DFT results

crystal & symmetry & case & functional & remark & result \\
\hline
monoclinic HfSeTe & C2/m & two-dimensional crystal, N = 2 layers & r2SCAN+D3(BJ) & - & mean nearest-neighbour distance 2.737 Å; thickness d from the bottommost to the topmost atom 10.16 Å; mean layer spacing 6.578 Å \\
VCoAs & Pnma & (001) surface, 13.7 Å film & LDA & - & theoretical energy gap 0.00 eV \\
rhombohedral Ag₄GeSb₃Te₈ & R3̄m & neutral vacant Ag site (site 2 of 2), periodic cell with 32 atoms & r2SCAN-L & - & electronic DOS in a window of about ±0.4 eV centered on the Fermi energy 0.357 states/eV per atom \\
monoclinic BrILa & P2₁/m & - & r2SCAN+D3(BJ) & - & bulk modulus B0 17 GPa \\
Ba2SrCr2O8 & R3m & neutral Cr vacancy (site 1 of 2), 26-atom cell & r2SCAN & doubtful & spin polarisation in the vicinity of the Fermi level 46.04 %; M_tot per cell 5.609 Bohr magnetons \\
TiTaNbRh & P4mm & Au substituting for Rh, 12.5% Au & r2SCAN & - & a-axis lattice constant 3.212 Å; cell length c 6.430 Å; average distance from the dopant site to its 8 nearest neighbors 2.803 Å; change in average atomic volume 0.765 % \\
trigonal Hf₃S₅Te & P31m & neutral vacant Te site, 54 atoms per supercell, pure elements as reference & HSE06+D3(BJ) & doubtful: it includes the strain energy of another functional's geometry & E_f 3.35 eV \\
orthorhombic tin zinc oxide (Sn₂ZnO₃) & Pmn2₁ & two-dimensional crystal, N = 2 layers & HLE16 & - & electron effective mass 1.02 m_0 \\
monoclinic scandium aluminum nitride (Sc₄Al₃N₇) & C2/m & substitutional Zn on the Al site (site 1 of 2), substituted fraction x = 1/9 & HSE06 & - & theoretical widest band gap in the vicinity of the Fermi level 1.893 eV; theoretical energy gap between occupied and unoccupied states 0.000 eV \\
tetragonal intermetallic V₇Pt (1 0 0) surface & I4/mmm & 8.4 Å thick layer & r2SCAN+SOC & doubtful: it includes the strain energy of another functional's geometry & surface energy σ 2.82 J/m2 \\
rhombohedral intermetallic Ba₆Sr₈Ni & R3̄ & - & BEEF-vdW & - & electronic DOS in a window of about ±0.4 eV centered on the Fermi energy 1.400 states/eV per atom \\
trigonal potassium cadmium bismuth chloride (KCdBiCl₆) & P312 & (112̄0) face, 13.8 Å thick layer & HSE12s & doubtful: it includes the strain energy of another functional's geometry & surface energy σ 0.17 J/m2 \\
orthorhombic Al₂Ga₂Rh₃RuTa₄ & Imm2 & - & PBEsol & doubtful: it relaxed to a cell whose proportions differ from the given one's by over 8% & longitudinal sound velocity vl (polycrystalline) 5.022 km/s; aggregate shear-wave velocity VS 2.399 km/s; Debye temperature from elastic constants 326.4 K \\
Mg2ScSn & P4/mmm & neutral Sc-on-Sn antisite, 32-atom cell, from the pure elements & PBEsol & - & E_f 2.60 eV \\
Hf2Au3Cu & - & (110) film, about 7 Å thick, with Pd for the outermost Au & PBEsol & - & vacuum work function 4.27 eV \\
tetragonal AsBaCuS₄ & I4̄ & neutral vacant As site, periodic cell with 28 atoms & r2SCAN & - & theoretical widest band gap in the vicinity of the Fermi level 1.171 eV; theoretical energy gap between occupied and unoccupied states 0.019 eV \\
rhombohedral intermetallic Sr₄MgIn₃ & R3̄m & - & PET-MAD-S 1.6 (machine-learned potential) & - & cell volume per atom 34.0 Å³ per atom \\
tetragonal intermetallic ZrMo₄ (1 0 0) surface & I4/m & 10.7 Å thick layer & HSEsol & - & theoretical energy gap 0.00 eV \\
monoclinic barium yttrium zirconium oxide (Ba₂YZrO₆) & C2/m & neutral vacant O site (5-fold site), periodic cell with 30 atoms & r2SCAN & - & greatest distance moved by any host atom 0.296 Å \\
Co5Ni3Si4 & Pm & Ge substituting for Si (site 4 of 4), 1 in 8 & r2SCAN & - & a-axis lattice constant 4.887 Å; length of lattice vector b 3.680 Å; cell length c 7.018 Å; average distance from the dopant site to its 10 nearest neighbors 2.426 Å; change in average atomic volume 1.098 % \\
monoclinic cesium potassium lithium antimonide (CsKLiSb) & P2₁/m & - & PBEsol & - & heat of formation -0.48 eV per atom \\
orthorhombic intermetallic PtAl₃ (1 0 0) surface & Pnma & 3.4 Å thick layer & PBEsol & - & surface energy σ 1.28 J/m2 \\
monoclinic Na₂SSb₂Se₃ & Pm & - & TASK & - & electron effective mass 0.27 m_0 \\
monoclinic GeMg₂O₆Si & Cc & - & MACE-MPA-0+D3(BJ) (machine-learned potential) & - & heat of formation -2.71 eV per atom \\